First-principles data

With HSE06 hybrid DFT, we obtain for Fe5Al3 (No. 229) (-1% (001) biaxial strain) a calculated energy band gap of 0.00 eV.
With DD-PBE0, we obtain for AlN (F-43m) (at 9 GPa) a calculated energy band gap of 5.09 eV. Experiment gives AlN (zincblende, F-43m) at ambient pressure a band gap of 5.34 eV.